Computed values

Formula, Space group, Functional, Result
FeCoPtPd, Pmmm, PBEsol+DMFT, largest lasting moment of a d shell in the paramagnet 2.750 μB; largest instantaneous moment of a d shell 2.921 μB
Sr2Se3, P-1, PET-MAD-S 1.6 (machine-learned potential), volume 30.2 Å³ per atom
V3Pd2Pt, P4/mmm, r²SCAN, elastic constant C44 139.5 GPa; Poisson's ratio (Hill average) 0.283; longitudinal speed of sound in a polycrystal 5.880 km/s; transverse speed of sound in a polycrystal 3.233 km/s; elastic Debye temperature 446.0 K
La-Pd-Sn compound LaPdSn4, Cmcm, GGA-PBEsol, formation energy -0.58 eV per atom